Computed values

Formula; Space group; Case; Method; Remark; E_f [eV]
Ga3Al4P7; R3; neutral Al vacancy (site 1 of 2), 28-atom cell, from the pure elements; DFT (LDA); doubtful: it includes the strain energy of another functional's geometry; 5.37
Ca4Au5Si3; Cm; neutral Ca vacancy (next to 6 Au, 4 Ca and 6 Si), 36-atom cell, from the pure elements; PET-OMAD-S (machine-learned potential); -; 2.68
orthorhombic RuWNbTi; Pmmm, no. 47; point defect Nb_{Ru}⁰, pure-element reservoirs, 32-atom supercell; PET-OMat-S (machine-learned potential); -; 1.26
SrZnB2O5; C2; neutral O vacancy (site 3 of 3), 27-atom cell, from the pure elements; DFT-r2SCAN; -; 5.38
rhombohedral SrGe2; R-3m, no. 166; point defect V_{Sr}⁰, 24-atom cell, Ge-rich growth conditions; SG4; doubtful; 1.39
Sr2Pt4Ga3As; C222; neutral Pt interstitial, 30-atom cell, from the pure elements; MS1; doubtful: it includes the strain energy of another functional's geometry; 1.25
BaSrPd2Ga2; P-3m1; neutral Ba interstitial, 24-atom cell, from the pure elements; DFT-r2SCAN; -; 1.92
tetragonal Ru2GeSn; P4/mmm, no. 123; point defect V_{Sn}⁰, pure-element reservoirs, 32-atom supercell; DFT-r2SCAN; -; 0.46
orthorhombic MoNbSSe3; Pmm2, no. 25; point defect Mo_{Nb}⁰ (next to 6 Se), pure-element reservoirs, 24-atom supercell; HSE06+D3(BJ); doubtful: it includes the strain energy of another functional's geometry; 0.76
tetragonal Al3CuPt4Sr2; P-4m2, no. 115; point defect V_{Al}⁰ (4-fold site), pure-element reservoirs, 30-atom supercell; DFT-HSE06; doubtful: it includes the strain energy of another functional's geometry; 1.86
URhGa; P-62m; neutral U interstitial, 27-atom cell, from the pure elements; DFT-r2SCAN; doubtful: it includes the strain energy of another functional's geometry; 3.58
InSbSeTe2; -; point defect V_{Se}⁰ in a sheet, pure-element reservoirs, 35-atom supercell; PET-OMat-S (machine-learned potential); -; 1.41
tetragonal TiHfC2; P4/nmm, no. 129; point defect V_{Hf}⁰, pure-element reservoirs, 32-atom supercell; DFT-r2SCAN; -; 9.55
orthorhombic GaCaSrSi; Amm2, no. 38; point defect Si_{Ga}⁰, pure-element reservoirs, 28-atom supercell; r²SCAN+SOC; doubtful: it includes the strain energy of another functional's geometry; -0.06
Mg3Pb5S8; Amm2; neutral S vacancy (site 6 of 6), 32-atom cell, from the pure elements; PET-OMAD-S (machine-learned potential); -; 2.50
Hf5Se7Te3; Cm; neutral Te vacancy (site 1 of 3), 30-atom cell, from the pure elements; PET-OMAD-S+D3(BJ) (machine-learned potential); -; 2.92
rhombohedral AsP3; R3m, no. 160; point defect V_{As}⁰, 64-atom cell, As-rich growth conditions; HSE06+D3(BJ); doubtful: it includes the strain energy of another functional's geometry; 2.70
tetragonal InAs; P42/mnm, no. 136; point defect In_{i}⁰, 32-atom cell, In-rich growth conditions; r²SCAN+D3(BJ); doubtful; 1.56
Hf6MoAl; C2/m; neutral Al-on-Hf antisite (12-fold site), 32-atom cell, from the pure elements; r²SCAN+D3(BJ); doubtful: it includes the strain energy of another functional's geometry; -0.48
tetragonal Al4Ni2CoIr; I4mm, no. 107; point defect V_{Al}⁰ (site 1 of 2), pure-element reservoirs, 32-atom supercell; DFT (LDA); doubtful: it includes the strain energy of another functional's geometry; 3.23
CaZnGe; P63/mmc; neutral Zn-on-Ge antisite, 24-atom cell, from the pure elements; DFT-r2SCAN; -; 1.42
monoclinic LuH2O2Cl; P21/m, no. 11; point defect V_{O}⁰ (site 1 of 2), pure-element reservoirs, 24-atom supercell; DFT-r2SCAN; -; 4.42
La4Sn3; I-43d; neutral Sn vacancy, 28-atom cell, Sn-rich; DFT-r2SCAN; -; 3.20
orthorhombic Mo4Nb3Ta; Pmmm, no. 47; point defect V_{Mo}⁰ (next to 6 Nb and 2 Ta), pure-element reservoirs, 32-atom supercell; DFT-r2SCAN; -; 3.30